Computed values

compound & space group & system & method & remark & result \\
\hline
MnCl2 (10-14) & - & reaction Mn(OH)2* → Mn vacancy + Mn(OH)2(g) at a top Mn atom (originally bonded to 5 Cl), surface area of 1.58 nm² per cell & r2SCAN+rVV10 & not checked against measurements & desorption energy of the etch product 3.77 eV \\
polar orthorhombic (Pca21) HfO2 with Ti on 6.25% of the cation sites & - & (001) film at 0% biaxial strain, one quasi-random Hf30Ti2O64 cell, uniform polarization reversal with the polar and spacer layers swapping roles & LDA & the same calculation in r2SCAN+rVV10 missed its lab check; real films switch at far lower fields & intrinsic coercive field from the path's steepest slope (forward) 25.9 MV/cm; intrinsic coercive field from the path's steepest slope (backward) 23.7 MV/cm \\
beta-Ga2O3 (010) (clean surface) & - & surface Ga atom (bonded to 3 O, and to O of the adsorbate; 0.4 Å below the adsorbate-free surface's top heavy atom) beside intact adsorbed HCOOH, adsorbed at an areal density of 0.73/nm² & r2SCAN on r2SCAN+rVV10 geometries & the surface is metastable, as it has a lower form; at best metastable, as a reacted form is lower; a bond of the surface opens & Bader charge of Ga (ground state) 1.88 e; Bader charge of Ga (with the core hole, counting its charge) 2.25 e \\
4H-SiC & - & Ga-Ti pair (GaSi–TiSi), 4H polytype, charge -1, on the Si site with 4 C at 1.89 to 1.90 Å and the Si site with 4 C at 1.88 to 1.89 Å, atom: Ti with 4 C at 1.97 to 2.02 Å, part of the defect & r2SCAN ΔSCF & such values missed their lab check, which had only other elements & core-level Ti 2p binding-energy shift (relative to Ti on Si's site at charge 0) -0.56 eV; initial-state part of the Ti 2p shift (relative to Ti on Si's site at charge 0) -0.55 eV; final-state (screening) part of the Ti 2p shift (relative to Ti on Si's site at charge 0) -0.01 eV \\
wurtzite BeO & - & interstitial As atom (As_i), charge +3, defect conc. 1E20 cm-3, w/o free-carrier scattering & HSE06 (partly with r2SCAN force constants) + T-matrix and Boltzmann transport & the same calculation in r2SCAN missed its lab check on dopants that give free carriers; the defect's scattering is probably a little low & lattice thermal conductivity at 300 K (perpendicular to c) 97.0 W/(m K); lattice thermal conductivity at 300 K (along c) 98.0 W/(m K) \\
SiI3* → SiI2* + I* on O-precovered Co/Si-terminated CoSi(100) (7.7 O/nm²) & - & in-plane cell area 1.17 nm² & harmonic transition-state theory on r2SCAN+rVV10//rev-vdW-DF2 & the same calculation in rev-vdW-DF2 missed its lab check on clean surfaces' barriers; the surface itself rearranges; the energy of spin polarization is rev-vdW-DF2's; the layer rearranges into a lower form than its reference; the layer has a lower arrangement that the search missed; the saddle has no imaginary mode on a rigid slab; counts from the reactant's rearranged layer; the slab's lower magnetic state isn't used & log10 of the forward rate constant in s⁻¹ (200 °C) 9.9; log10 of the forward rate constant in s⁻¹ (300 °C) 10.4; log10 of the forward rate constant in s⁻¹ (400 °C) 10.7 \\
amorphous In-Zn mixed oxide with a molar In-to-Zn ratio of 1:1 & - & O atom (bonded to 3 In; 3.24 Å from the defect) at an O vacancy (charge 0; the missing O was bonded to 4 In; nearest metals In at 1.4 Å, In at 2.0 Å, In at 2.4 Å, In at 2.5 Å and Zn at 3.3 Å) & r2SCAN & not checked against measurements; a learned potential made the glass; with the core hole its sign may differ & initial-state O 1s binding-energy shift (relative to its element's mean in the defect-free film) 0.12 eV; initial-state O 1s binding-energy shift (relative to the same atom without the defect) -0.08 eV \\
homogeneous gas-phase protolytic reaction between MoCl5 and PH3 producing Mo(PH2)Cl4 and HCl & - & - & ωB97X-D3(BJ) & - & reaction entropy at 298 K and 1 bar -6.0 J/(mol K); zero-point contribution to the reaction enthalpy -0.5 kJ/mol \\
rutile SnO2 & - & Cu-for-Sn substitution (CuSn), charge 0, spin 3/2, about C2v symmetry, nucleus: Sn with 6 O at 2.05 to 2.08 Å, 3.69 Å from the atom with the most spin, mean of 4 alike & r2SCAN on HSE06 geometries & the ground state is unsure; the isotropic part lacks core polarization & isotropic ¹¹⁹Sn hyperfine coupling a 17.5 MHz; axial ¹¹⁹Sn hyperfine coupling b (A∥ = a + 2b) -1.48 MHz \\
one Re atom on free-standing monolayer 1H-MoS2 with two neighbouring empty S columns & - & - & r2SCAN+rVV10 & this method missed its lab check & energy relative to the free atom (at the transition state for passing through) -3.96 eV \\
H in place of one Si atom 3.5 Å below the Ni-terminated δ-Ni2Si(100) surface & - & axes b < a < c, H sits at the side of the vacancy, whose formation is included & rev-vdW-DF2 & this method missed its lab check on pure metals; the clean slab may be magnetic & substitution energy (H taken from gaseous ½ H2, Si returned to solid Si) 2.06 eV \\
NbSi2 & P6222 & Cd hopping between interstitial positions & optB86b-vdW on r2SCAN geometries & not checked against measurements & migration barrier (along [001]) 1.12 eV; migration barrier (in all three dimensions) 1.19 eV; solution energy at the highest saddle (against bulk Cd) 6.28 eV \\
NH2* → NH* + H* on θ-CuAl2(101) (Al/Cu-terminated) & - & - & RPBE//rev-vdW-DF2 & not checked against measurements & reaction energy (each species adsorbed separately) 0.12 eV \\
MoO2Cl2 adsorbed on the clean TiC(100) surface & - & adsorbed without dissociation, 0.82/nm² & r2SCAN+rVV10 & this method missed its lab check & adsorption energy (negative if bound) -3.62 eV \\
Ge-N scission by HCl at an oxidized Ge nitride surface (aqueous, cluster model GeF3-NH2) & - & microsolvated by 3 additional H2O, c(preassociated etchant) = 1 mol/L, associative path & PBE0-D3(BJ)/SMD//B3LYP-D4 & this method missed its lab check & Gibbs energy of the product complex relative to the separated reactants (25 °C) -78.4 kJ/mol \\
bare Ag(111) & - & ordered monolayer of the sulfonic acid C8H18O3S (R-SO3H → RSO3* + ½ H2, R = octyl) & r2SCAN+rVV10 on rev-vdW-DF2 geometries & this kind of calculation missed its lab check & packing density with the lowest energy per molecule (out of 3.47, 3.97 and 4.63) 4.63 molecules/nm² \\